Simulation summary

gas-phase reaction Nb(OMe)5 + NH3 → Nb(NH2)(OMe)4 + MeOH by CCSD(T)//PBE0-D3(BJ) (remark: not checked against measurements) -> reaction enthalpy at 298 K 47.1 kJ/mol
gas-phase reaction S(OtBu)2 → S(OH)(OtBu) + Me2C=CH2 by ωB97M(2)//PBE0-D3(BJ) (remark: not checked against measurements) -> reaction enthalpy at 298 K 80.9 kJ/mol
the gas-phase protolysis WCl5 + (CH3)3CNH2 → W((CH3)3CNH)Cl4 + HCl by ωB97M-V//ωB97X-D3(BJ) (remark: this method missed its lab check on transition metals' reaction enthalpies; strong spin-orbit coupling is left out) -> reaction enthalpy at 298 K -33.4 kJ/mol, Gibbs energy of reaction at 100 °C and 1 bar -22.5 kJ/mol, Gibbs energy of reaction at 200 °C and 1 bar -19.4 kJ/mol, Gibbs energy of reaction at 300 °C and 1 bar -16.3 kJ/mol, Gibbs energy of reaction at 400 °C and 1 bar -13.4 kJ/mol
the gas-phase insertion Pt(CH3)2(cod) + SiF2 → Pt(SiF2CH3)(CH3)(cod), cod: 1,5-cyclooctadiene by PBE0-D3(BJ)//ωB97X-D3(BJ) (remark: the same calculation in ωB97M-V missed its lab check on transition metals' reaction enthalpies) -> reaction enthalpy at 298 K -265.1 kJ/mol